DFT results

According to PBE+D3(BJ), S1 Sb4 Se3 Te2 (Pm) has an E_f of -0.25 eV/atom.

At the rev-vdW-DF2 level, a W-for-Mo substitution in Mo1 Se4 Ta1 (P-6m2) (on 1 of 4 sublattice sites) shows a unit-cell edge length a of 3.377 Å, a length of lattice vector c of 12.94 Å, an average distance from the impurity site to the 6 nearest atoms of 2.555 Å and an atomic volume change ΔΩ/Ω_0 of 0.064 %.

According to r²SCAN+rVV10, a neutral vacant N site (site 3 of 6) in Al3 Ga2 N6 Sc1 (Cm) (relative to the pure elements, supercell of 36 atoms) has an E_f of 5.53 eV.

At the PBE+rVV10L level, a (100) slab of alpha-PbO2-type tin(IV) oxide (Pbcn) (slab thickness = 9.6 Å) (remark: doubtful: it includes the strain energy of another functional's geometry) shows a surface energy σ of 1.76 J/m2.

According to PBE+D3(BJ), a neutral vacant Te site (site 4 of 9) in Bi4 In1 Sb1 Te9 (P1) (30-atom simulation cell) has an average outward relaxation of the first-neighbor shell around the defect of -0.014 Å and a largest host-atom relaxation distance of 0.150 Å.

According to DFT (LDA), AlGa5As6 (Cm) (remark: doubtful: it includes the strain energy of another functional's geometry) has an E_f of -0.33 eV/atom.

According to DFT (LDA), Ga1 In1 N3 Sc1 (P21) has an electron band mass of 0.42 mₑ.

At the DFT-r2SCAN level, ordered Si0.5Sn0.125Ge0.375 (P-43m) shows an average volume per atom of 22.7 Å^3/atom.

At the DFT (LDA) level, a (110) slab of ordered Cd0.5Zn0.5Sb2 (F222) (slab thickness = 9.2 Å) (remark: doubtful: it includes the strain energy of another functional's geometry) shows a surface energy σ of 0.55 J/m2.

According to DFT-r2SCAN, HfZrGe2O8 (Cm) (remark: doubtful: it includes the strain energy of another functional's geometry) has a ZrGeO4–HfGeO4 mixing energy (C2/m endmembers as reference) of 0.134 meV atom⁻¹.

At the DFT (LDA) level, a nanosheet of 1T-vanadium(IV) telluride (1 monolayer) shows a magnetic moment of 0.21 Bohr magnetons per atom.

At the rVV10 level, SnGeSe2 (Pmn21) (remark: doubtful) shows a calculated widest gap in the density of states around E_F of 0.657 eV and a calculated energy gap between occupied and unoccupied states of 0.657 eV.